Calculated properties

crystal & symmetry & system & theory & result & experimental value \\
\hline
Au3Bi & I4/mmm & - & hybrid DFT (HSE06) & density of electronic states g(E) within roughly 0.2 eV on either side of the Fermi level 0.325 states/eV per atom; mean magnitude of the group velocity on the Fermi surface 9.407 10⁵ m/s & - \\
cubic ZnRh$_{2}$Nb & Fm-3m & - & WC & density of electronic states g(E) within roughly 0.2 eV on either side of the Fermi level 0.801 states/eV per atom; mean magnitude of the group velocity on the Fermi surface 2.666 10⁵ m/s & - \\
trigonal NiBa$_{2}$F$_{6}$ & P-3m1 & - & DFT (r2SCAN) & E$_{form}$ -3.56 eV atom⁻¹ & - \\
Hf2CoGe2 & C2/m & at 15 GPa & hybrid DFT (HSE06) & calculated bandgap energy 0.00 eV & - \\
tetragonal Ni$_{2}$NpGe$_{2}$ & P4/mmm & +1.5% uniaxial strain along [001], other dimensions held & DFT-LDA & magnetic moment 0.01 Bohr magnetons per atom & - \\
GaP & R-3m & +1.5% shear strain between [11-20] and [1-100] & PBE0@PBE & calculated bandgap energy 1.99 eV & unstrained GaP (sphalerite, F-43m): band gap 2.24 eV (298 K) \\
rhombohedral Al$_{2}$NiCo$_{2}$ & R3m & - & EAM (force field) & second-order elastic constant C$_{44}$ 34.15 GPa; Poisson's ratio from the Hill-averaged bulk and shear moduli 0.365; polycrystalline longitudinal sound velocity 5.623 km/s; v$_{t}$ (polycrystal) 2.589 km/s; elastic Debye temperature θ$_{D}$ 372.3 K & - \\
hexagonal MnSc$_{6}$TeSe & P-62m & - & MACE-MPA-0 (machine-learned potential) & second-order elastic constant C$_{44}$ 41.55 GPa; Poisson's ratio from the Hill-averaged bulk and shear moduli 0.282; polycrystalline longitudinal sound velocity 4.656 km/s; v$_{t}$ (polycrystal) 2.565 km/s; elastic Debye temperature θ$_{D}$ 308.8 K & - \\
orthorhombic In$_{8}$Co$_{2}$CaSr & Pmm2 & - & PET-OMat-S (machine-learned potential) & E$_{form}$ -0.21 eV atom⁻¹ & - \\
hexagonal titanium(II) telluride & P-6m2 & - & optB88-vdW & density of electronic states g(E) within roughly 0.2 eV on either side of the Fermi level 0.369 states/eV per atom; mean magnitude of the group velocity on the Fermi surface 1.884 10⁵ m/s & - \\
tetragonal AlPt$_{3}$Mg$_{4}$ & P4/mmm & - & DFT-LDA & density of electronic states g(E) within roughly 0.2 eV on either side of the Fermi level 0.317 states/eV per atom & - \\
tetragonal CoIrTi$_{4}$ & P4/mmm & - & DFT (PBEsol) & a 2.999 Å; c 9.553 Å; mass per unit volume 8.554 g cm⁻³; mean nearest-neighbour distance 2.612 Å; shortest Ti nearest-neighbour distance 2.570 Å; longest Ti–X distance (X = first-shell neighbor) 3.324 Å & - \\
hexagonal V$_{2}$MgB$_{6}$ & P6/mmm & - & hybrid DFT (HSE06) & calculated bandgap energy 0.00 eV & - \\
triclinic AuAg$_{3}$Sb$_{4}$Te$_{4}$ & P-1 & P-1 order with 33% unlike pairs & DFT (r2SCAN) & density of electronic states g(E) within roughly 0.4 eV on either side of the Fermi level 0.279 states/eV per atom & - \\
MgHfTiO5 & Cmc21 & +2.4% biaxial strain in the (001) plane & hybrid DFT (HSE06) & calculated minimum direct band gap 4.863 eV & - \\
trigonal Ni$_{2}$PtRu$_{6}$ & P-3m1 & at 6 GPa & DFT (r2SCAN) & volume per atom 13.0 Å3/atom & - \\